{"formula": "Ni6CoSb", "sg": "P-6m2", "xc": "DFT-PBEsol", "remark": "without LO-TO splitting", "maximum zone-center phonon frequency (no LO-TO splitting) [cm⁻¹]": 290}